Simulation summary

a-InGaZnO (In:Ga:Zn = 5:1:3), In atom (bonded to 6 O at 2.10 to 2.31 Å), defect-free, melt-quenched sample 5 by LAK on r²SCAN geometries (remark: such values missed their lab check, which had only other elements; a learned potential made the glass) → quadrupole coupling C_Q of ¹¹⁵In -134 MHz
baddeleyite-type HfO2, Zr(Hf)–Ti(Hf), charge -2, spin 1, about C1 symmetry, nucleus: Zr with 7 O at 1.96 to 2.31 Å, part of the defect, 3.91 Å from the atom with the most spin by DD-PBE0 on HSE06 geometries (remark: hardly checked against measurements for such a metal; the isotropic part is numerically unsure by about 3 MHz; the isotropic part lacks core polarization) → isotropic ⁹¹Zr hyperfine coupling a 1.78 MHz